Crystal & Case & Functional & Remark & Result \\
\hline
cation–anion codoped Pca2₁ HfO$_{2}$ (Y on 6.25% of cation sites, F on 3.12% of anion sites) & stress-free, one quasi-random Hf30Y2O62F2 cell & r2SCAN+rVV10 & not checked against measurements & unit-cell dimension a 5.249 Å; lattice constant b 5.038 Å; lattice parameter c 5.070 Å \\
cation–anion codoped Pca2₁ ZrO$_{2}$ (Ta on 6.25% of cation sites, N on 3.12% of anion sites) & stress-free, one quasi-random Zr30Ta2O62N2 cell & PBEsol & not checked against measurements & unit-cell dimension a 5.252 Å; lattice constant b 5.040 Å; lattice parameter c 5.067 Å \\
Y-substituted GaN in the layered hexagonal phase, kept flat, with Y at 8.33% cation-site occupancy & clamped to the wurtzite phase's (0001) plane at -3% biaxial strain, one quasi-random Ga44Y4N48 cell & LDA & not checked against measurements & unit-cell dimension a 3.110 Å; lattice parameter c 5.777 Å \\
Zn/W co-substituted wurtzite AlN with cation-site fractions of 6.25% Zn and 2.08% W & stress-free, one quasi-random Al44Zn3WN48 cell & LDA & not checked against measurements & unit-cell dimension a 3.106 Å; lattice parameter c 4.960 Å \\